First-principles data

[r²SCAN+D3(BJ)-ATM] AuBrI5Na2Y (space group #1): hole conductivity effective mass (directional harmonic mean) = 0.854 m₀
[r2SCAN] BiO6SbSnSr (space group #146) (remark: doubtful): hole conductivity effective mass (directional harmonic mean) = 5.689 m₀
[LDA] RbKTl2BrCl3 (space group Pm) (remark: doubtful): hole conductivity effective mass (directional harmonic mean) = 1.322 m₀
[HSEsol+SOC] La2O6SnSr (space group #146) (remark: doubtful): hole conductivity effective mass (directional harmonic mean) = 1.521 m₀